crystal	system	theory	remark	result
the 180° domain wall on (21-30) in wurtzite AlN	an IDB* with a kink every 2½ cells, whose step moves those kinks, at -4% biaxial strain across the polar axis	PBEsol	not checked against measurements	wall energy 346.9 mJ/m²; domain-wall sideways-motion barrier per unit area (entire wall advancing one step) 284.4 mJ/m²; domain-to-domain polarization change, ΔP 308.6 μC cm⁻²
the 180° domain wall on (100) in polar orthorhombic (Pca21) ZrO2	with the tetragonal pattern kept and the polar layers in register, at -3% biaxial strain across the polar axis	r2SCAN	not checked against measurements	wall energy 251.2 mJ/m²; coherent domain-wall motion barrier per step, with O kept in its cation tetrahedron 43.1 mJ/m²; ΔP across the domain wall with O confined to its cation tetrahedron 125.6 μC cm⁻²